Computed values

According to GGA-PBEsol, bismuth replacing silicon ($\mathrm{Bi_{Si}}$) (site 2 of 4) in TaTiSi$_{4}$ in P2$_{1}$/m (dopant: Bi, 3.12%) has a lattice constant a of 7.123 Å, a lattice constant b of 3.587 Å, a lattice constant c of 7.109 Å, a mean distance from the doped site to its 6 nearest neighbours of 2.740 Å and a change in volume per atom of 2.475 %. According to r2SCAN+D3(BJ), a sheet of I-Cu2WS4 in I-42m (2 layers) has an ionization potential of 5.9 eV. According to DFT-LDA, neutral hydrogen at an interstitial site ($\mathrm{H_{i}}$) in MoNbS$_{4}$ in P$\bar{6}$m2 (24-atom cell, chemical potentials of the pure elements) (remark: doubtful: it includes the strain energy of another functional's geometry) has a formation energy of -0.8 eV. According to DFT-LDA, a (110) film of AlAs (film thickness ~14 Å) has an electron affinity of 4.6 eV.